DFT results

With MACE-MPA-0 (machine-learned potential), we obtain for a nanosheet of Pd₅SnSe₂ (I4/mmm, tetragonal) (1 monolayer) (remark: doubtful: it includes the strain energy of another functional's geometry) a formation energy from the elements of -0.38 eV atom⁻¹.